{"formula": "Cu0.625Mg0.375WO4", "sg": "No. 13", "case": "random substitutional alloy", "xc": "r2SCAN meta-GGA", "remark": "The cell didn't keep the structure that is given, since it was strained by 5%, so its values are those of a distorted form", "mean lengths of the given structures bonds (Mg–O) [Å]": 2.11, "mean lengths of the given structures bonds (Cu–O) [Å]": 2.10}
{"formula": "Ti0.875V0.125O2", "sg": "No. 136", "case": "random substitutional alloy", "xc": "r²SCAN+U", "remark": "The cell didn't keep the structure that is given, since the atoms of one kind of site moved 0.10 Å together, so its values are those of a distorted form", "mean lengths of the given structures bonds (V–O) [Å]": 1.94, "mean lengths of the given structures bonds (Ti–O) [Å]": 1.96}
{"formula": "SrRu0.25Hf0.75O3", "sg": "No. 140", "case": "random substitutional alloy", "xc": "r2SCAN meta-GGA", "remark": "The cell didn't keep the structure that is given, since the atoms of one kind of site moved 0.27 Å together, so its values are those of a distorted form", "mean lengths of the given structures bonds (Hf–O) [Å]": 2.07, "mean lengths of the given structures bonds (Ru–O) [Å]": 2.01}
{"formula": "Cu1.9In0.1O", "sg": "Pn-3m", "case": "random alloy", "xc": "r2SCAN meta-GGA", "remark": "The cell didn't keep the structure that is given, since its atoms moved up to 1.3 Å from their sites, so its values are those of a distorted form", "mean lengths of the given structures bonds (Cu–O) [Å]": 1.85, "mean lengths of the given structures bonds (In–O) [Å]": 2.45}
{"formula": "Ge0.5Y0.5Te", "sg": "Fm-3m", "case": "random alloy", "xc": "r²SCAN+rVV10", "remark": "The cell didn't keep the structure that is given, since its atoms moved up to 1.8 Å from their sites, so its values are those of a distorted form", "mean lengths of the given structures bonds (Ge–Te) [Å]": 3.25, "mean lengths of the given structures bonds (Y–Te) [Å]": 3.14}
{"formula": "Pb0.257Zn0.743Te", "sg": "No. 216", "case": "random substitutional alloy", "xc": "r²SCAN+rVV10", "remark": "The cell didn't keep the structure that is given, since its atoms moved up to 1.6 Å from their sites and it was strained by 7%, so its values are those of a distorted form", "mean lengths of the given structures bonds (Zn–Te) [Å]": 2.66, "mean lengths of the given structures bonds (Pb–Te) [Å]": 3.14}
{"formula": "SrCu0.267Ag0.733SF", "sg": "No. 129", "case": "random substitutional alloy", "xc": "r2SCAN meta-GGA", "remark": "The cell didn't keep the structure that is given, since its atoms moved up to 1.4 Å from their sites, so its values are those of a distorted form", "mean lengths of the given structures bonds (Ag–Ag) [Å]": 3.00, "mean lengths of the given structures bonds (Ag–Cu) [Å]": 3.04, "mean lengths of the given structures bonds (Ag–S) [Å]": 2.75, "mean lengths of the given structures bonds (Cu–Cu) [Å]": 2.56, "mean lengths of the given structures bonds (Cu–S) [Å]": 2.84}
{"formula": "Ba0.524Sr0.476TiO3", "sg": "No. 221", "case": "random substitutional alloy", "xc": "r2SCAN meta-GGA", "remark": "The cell didn't keep the structure that is given, since the atoms of one kind of site moved 0.11 Å together, so its values are those of a distorted form", "mean lengths of the given structures bonds (Sr–O) [Å]": 2.79, "mean lengths of the given structures bonds (Ba–O) [Å]": 2.82}
{"formula": "Zn0.378Pb0.622Se", "sg": "No. 225", "case": "random substitutional alloy", "xc": "r²SCAN+rVV10", "remark": "The cell didn't keep the structure that is given, since its atoms moved up to 1.2 Å from their sites, so its values are those of a distorted form", "mean lengths of the given structures bonds (Pb–Se) [Å]": 3.11, "mean lengths of the given structures bonds (Zn–Se) [Å]": 2.94}
{"formula": "BP0.375N0.625", "sg": "No. 194", "case": "random substitutional alloy", "xc": "r²SCAN+rVV10", "remark": "The cell didn't keep the structure that is given, since its atoms moved up to 1.5 Å from their sites, the atoms of one kind of site moved 0.48 Å together and it was strained by 20%, so its values are those of a distorted form", "mean lengths of the given structures bonds (B–N) [Å]": 1.46, "mean lengths of the given structures bonds (B–P) [Å]": 1.88}
{"formula": "Mg0.267Hf0.733Rh", "sg": "No. 221", "case": "random substitutional alloy", "xc": "r2SCAN meta-GGA", "remark": "The cell didn't keep the structure that is given, since it was strained by 5%, so its values are those of a distorted form", "mean lengths of the given structures bonds (Hf–Rh) [Å]": 2.78, "mean lengths of the given structures bonds (Mg–Rh) [Å]": 2.83}
{"formula": "Sn0.143Zn0.857Se", "sg": "No. 216", "case": "random substitutional alloy", "xc": "r2SCAN meta-GGA", "remark": "The cell didn't keep the structure that is given, since its atoms moved up to 1.5 Å from their sites, so its values are those of a distorted form", "mean lengths of the given structures bonds (Zn–Se) [Å]": 2.47, "mean lengths of the given structures bonds (Sn–Se) [Å]": 2.89}